r2SCAN and HSE06 run on tetragonal HgCo(SCN)4 (#82) (remark: signs depend on the cell's orientation) finished: piezoelectric polarisation per unit strain, e14 = 0.01 C/m², piezoelectric polarisation per unit strain, e15 = 0.06 C/m², piezoelectric polarisation per unit strain, e31 = -0.05 C/m², piezoelectric polarisation per unit strain, e36 = -0.05 C/m²
r2SCAN+rVV10 and r2SCAN run on hexagonal Ba3Sr3Sb4As2 (#189) (remark: signs depend on the cell's orientation) finished: piezoelectric polarisation per unit strain, e11 = -0.08 C/m²
DFT (r2SCAN) run on Ag4HgSi2S7 (Cc) (remark: signs depend on the cell's orientation) finished: piezoelectric polarisation per unit strain, e11 = -0.04 C/m², piezoelectric polarisation per unit strain, e12 = -0.21 C/m², piezoelectric polarisation per unit strain, e13 = 0.16 C/m², piezoelectric polarisation per unit strain, e15 = 0.18 C/m², piezoelectric polarisation per unit strain, e24 = -0.26 C/m², piezoelectric polarisation per unit strain, e26 = -0.37 C/m²
DFT (r2SCAN) run on triclinic CuZn3InS5 (#1) (remark: signs depend on the cell's orientation) finished: piezoelectric polarisation per unit strain, e21 = 0.01 C/m², piezoelectric polarisation per unit strain, e22 = 0.00 C/m², piezoelectric polarisation per unit strain, e23 = -0.01 C/m², piezoelectric polarisation per unit strain, e24 = 0.00 C/m², piezoelectric polarisation per unit strain, e25 = 0.00 C/m², piezoelectric polarisation per unit strain, e26 = -0.11 C/m²
r2SCAN+U and HSE06 run on hexagonal KNiCl3 (#185) (remark: signs depend on the cell's orientation) finished: piezoelectric polarisation per unit strain, e15 = -0.04 C/m², piezoelectric polarisation per unit strain, e31 = -0.02 C/m², piezoelectric polarisation per unit strain, e33 = -0.26 C/m²
r2SCAN and PBEsol+U run on monoclinic AgCrTiS4 (#8) (remark: signs depend on the cell's orientation) finished: piezoelectric polarisation per unit strain, e11 = 0.08 C/m², piezoelectric polarisation per unit strain, e12 = -0.23 C/m², piezoelectric polarisation per unit strain, e13 = 0.25 C/m², piezoelectric polarisation per unit strain, e15 = -0.03 C/m², piezoelectric polarisation per unit strain, e24 = -1.38 C/m², piezoelectric polarisation per unit strain, e26 = 1.21 C/m²
r2SCAN+U and HSE06 run on triclinic ScCrV2O6 (#1) (remark: signs depend on the cell's orientation) finished: piezoelectric polarisation per unit strain, e31 = -0.08 C/m², piezoelectric polarisation per unit strain, e32 = -0.07 C/m², piezoelectric polarisation per unit strain, e33 = -0.36 C/m², piezoelectric polarisation per unit strain, e34 = -0.03 C/m², piezoelectric polarisation per unit strain, e35 = -0.17 C/m², piezoelectric polarisation per unit strain, e36 = 0.03 C/m²
DFT (r2SCAN) run on monoclinic Zn(IO3)2 (#4) (remark: signs depend on the cell's orientation) finished: piezoelectric polarisation per unit strain, e14 = -0.08 C/m², piezoelectric polarisation per unit strain, e16 = -0.73 C/m², piezoelectric polarisation per unit strain, e21 = -0.73 C/m², piezoelectric polarisation per unit strain, e22 = -1.06 C/m², piezoelectric polarisation per unit strain, e23 = -0.88 C/m², piezoelectric polarisation per unit strain, e25 = -0.07 C/m²
DFT (r2SCAN) run on CuSc5Se8 (F-43m) (remark: signs depend on the cell's orientation) finished: piezoelectric polarisation per unit strain, e14 = 0.03 C/m²
r2SCAN+rVV10 and r2SCAN run on CIPS (CuInP2S6) (Cc) (remark: signs depend on the cell's orientation) finished: piezoelectric polarisation per unit strain, e11 = 0.15 C/m², piezoelectric polarisation per unit strain, e12 = -0.13 C/m², piezoelectric polarisation per unit strain, e13 = 0.04 C/m², piezoelectric polarisation per unit strain, e15 = 0.06 C/m², piezoelectric polarisation per unit strain, e24 = 0.05 C/m², piezoelectric polarisation per unit strain, e26 = -0.15 C/m²
DFT (r2SCAN) run on hexagonal K2ReH9 (#189) (remark: signs depend on the cell's orientation) finished: piezoelectric polarisation per unit strain, e11 = 0.15 C/m²
DFT (r2SCAN) run on monoclinic Al10Si2O19 (#6) (remark: signs depend on the cell's orientation) finished: piezoelectric polarisation per unit strain, e31 = -0.02 C/m², piezoelectric polarisation per unit strain, e32 = -0.11 C/m², piezoelectric polarisation per unit strain, e33 = 0.38 C/m², piezoelectric polarisation per unit strain, e35 = -0.29 C/m²
DFT (r2SCAN) run on rhombohedral Ba3SrMg2Te2O12 (#160) (remark: signs depend on the cell's orientation) finished: piezoelectric polarisation per unit strain, e15 = 0.08 C/m², piezoelectric polarisation per unit strain, e22 = 0.14 C/m², piezoelectric polarisation per unit strain, e31 = 0.09 C/m², piezoelectric polarisation per unit strain, e33 = -0.12 C/m²
DFT (r2SCAN) run on tetragonal Zr2Ni2InSb (#122) (remark: signs depend on the cell's orientation) finished: piezoelectric polarisation per unit strain, e14 = 0.09 C/m², piezoelectric polarisation per unit strain, e36 = 0.08 C/m²
DFT (r2SCAN) run on trigonal SrZrTeO6 (#149) (remark: signs depend on the cell's orientation) finished: piezoelectric polarisation per unit strain, e14 = 0.03 C/m², piezoelectric polarisation per unit strain, e22 = 0.21 C/m²
r2SCAN+rVV10 and r2SCAN run on CaGeSe2 (Pm) (remark: signs depend on the cell's orientation) finished: piezoelectric polarisation per unit strain, e31 = 0.22 C/m², piezoelectric polarisation per unit strain, e32 = 0.39 C/m², piezoelectric polarisation per unit strain, e33 = 0.27 C/m², piezoelectric polarisation per unit strain, e35 = 0.03 C/m²
r2SCAN and HSE06 run on monoclinic BaCu2(TeO3)2Cl2 (#4) (remark: signs depend on the cell's orientation) finished: piezoelectric polarisation per unit strain, e14 = -0.01 C/m², piezoelectric polarisation per unit strain, e16 = 0.08 C/m², piezoelectric polarisation per unit strain, e21 = 0.13 C/m², piezoelectric polarisation per unit strain, e22 = 0.07 C/m², piezoelectric polarisation per unit strain, e23 = 0.09 C/m², piezoelectric polarisation per unit strain, e25 = 0.01 C/m²
DFT (r2SCAN) run on cubic TaMnRuSn (#216) (remark: signs depend on the cell's orientation) finished: piezoelectric polarisation per unit strain, e14 = -0.50 C/m²
r2SCAN+rVV10 and r2SCAN run on trigonal MgZnTe2 (#156) (remark: signs depend on the cell's orientation) finished: piezoelectric polarisation per unit strain, e15 = -0.08 C/m², piezoelectric polarisation per unit strain, e22 = 0.15 C/m², piezoelectric polarisation per unit strain, e31 = -0.07 C/m², piezoelectric polarisation per unit strain, e33 = 0.06 C/m²
DFT (r2SCAN) run on trigonal CdZnO2 (#156) (remark: signs depend on the cell's orientation) finished: piezoelectric polarisation per unit strain, e15 = -0.67 C/m², piezoelectric polarisation per unit strain, e22 = 0.31 C/m², piezoelectric polarisation per unit strain, e31 = -0.51 C/m², piezoelectric polarisation per unit strain, e33 = 1.02 C/m²
DFT (r2SCAN) run on LaGaOS2 (Pca21) (remark: signs depend on the cell's orientation) finished: piezoelectric polarisation per unit strain, e15 = 0.02 C/m², piezoelectric polarisation per unit strain, e24 = 0.12 C/m², piezoelectric polarisation per unit strain, e31 = 0.12 C/m², piezoelectric polarisation per unit strain, e32 = 0.10 C/m², piezoelectric polarisation per unit strain, e33 = -0.08 C/m²
r2SCAN+rVV10 and r2SCAN run on monoclinic Ag2HgGeTeS3 (#8) (remark: signs depend on the cell's orientation) finished: piezoelectric polarisation per unit strain, e11 = -0.02 C/m², piezoelectric polarisation per unit strain, e12 = 0.37 C/m², piezoelectric polarisation per unit strain, e13 = 0.27 C/m², piezoelectric polarisation per unit strain, e15 = 0.32 C/m², piezoelectric polarisation per unit strain, e24 = -0.52 C/m², piezoelectric polarisation per unit strain, e26 = 0.04 C/m²
DFT (r2SCAN) run on orthorhombic BaZn2Ti2O7 (#44) (remark: signs depend on the cell's orientation) finished: piezoelectric polarisation per unit strain, e15 = 0.96 C/m², piezoelectric polarisation per unit strain, e24 = 0.72 C/m², piezoelectric polarisation per unit strain, e31 = -0.19 C/m², piezoelectric polarisation per unit strain, e32 = 0.09 C/m², piezoelectric polarisation per unit strain, e33 = 1.53 C/m²
DFT (r2SCAN) run on orthorhombic Sc3BO6 (#36) (remark: signs depend on the cell's orientation) finished: piezoelectric polarisation per unit strain, e15 = 0.04 C/m², piezoelectric polarisation per unit strain, e24 = -0.59 C/m², piezoelectric polarisation per unit strain, e31 = -0.62 C/m², piezoelectric polarisation per unit strain, e32 = -1.30 C/m², piezoelectric polarisation per unit strain, e33 = -0.17 C/m²